{"compound": "GeO2", "space_group": "No. 92", "system": "at a pressure of 4 GPa", "method": "DFT-PBEsol", "remark": "doubtful", "a [Å]": 4.658, "c-axis lattice parameter [Å]": 6.955, "mean nearest-neighbour distance [Å]": 1.752, "average Ge-site bond length (4 nearest neighbors) [Å]": 1.754, "observed": "GeO2 (α-cristobalite type, P41212) at ambient pressure: a = 4.99, c = 7.06 Å"}
{"compound": "ordered InSb0.25As0.75", "space_group": "No. 215", "method": "DFT-r2SCAN", "a [Å]": 6.226, "density ρ [g/cc]": 5.544, "mean nearest-neighbour distance [Å]": 2.682}
{"compound": "InGaO3", "space_group": "No. 161", "system": "+1.5% (0001) biaxial strain", "method": "DFT-PBEsol", "a [Å]": 5.346, "c-axis lattice parameter [Å]": 13.63, "density ρ [g/cc]": 6.866, "mean nearest-neighbour distance [Å]": 1.994, "distance from oxygen to the closest atom in its first coordination shell [Å]": 1.959, "d_max from O to its first coordination shell [Å]": 2.263}
{"compound": "HfSnO4", "space_group": "No. 65", "system": "[100] axis strained uniaxially by -1.2%", "method": "DFT-PBEsol", "a [Å]": 6.692, "cell length b [Å]": 6.818, "c-axis lattice parameter [Å]": 3.210, "density ρ [g/cc]": 8.188, "mean nearest-neighbour distance [Å]": 2.061, "distance from oxygen to the closest atom in its first coordination shell [Å]": 2.049}
{"compound": "ordered Ta0.25Nb0.75O2", "space_group": "No. 12", "method": "DFT-PBEsol", "a [Å]": 9.859, "cell length b [Å]": 5.763, "c-axis lattice parameter [Å]": 4.925, "density ρ [g/cc]": 6.975, "mean nearest-neighbour distance [Å]": 2.011, "∠(a, c) of the conventional cell [degrees]": 90.05}
{"compound": "1T-RhTe2", "system": "-1.2% (0001) biaxial strain", "method": "DFT-PBEsol", "a [Å]": 3.861, "c-axis lattice parameter [Å]": 5.373, "density ρ [g/cc]": 8.573, "mean nearest-neighbour distance [Å]": 2.627, "distance from rhodium to the closest atom in its first coordination shell [Å]": 2.627, "d_max from Rh to its first coordination shell [Å]": 2.627, "observed": "unstrained RhTe2 (CdI2 type, high-temperature, P-3m1): a = 3.92, c = 5.41 Å; unstrained RhTe2 (P-3m1): density = 8.26 g/cm³ (X-ray density)"}
{"compound": "HfZrTiSe6", "space_group": "No. 156", "method": "rev-vdW-DF2", "a [Å]": 3.681, "c-axis lattice parameter [Å]": 18.23, "density ρ [g/cc]": 6.144, "mean nearest-neighbour distance [Å]": 2.645}
{"compound": "EuCd3Zn8", "space_group": "I41/amd", "method": "PBE+U", "a [Å]": 11.20, "c-axis lattice parameter [Å]": 7.147}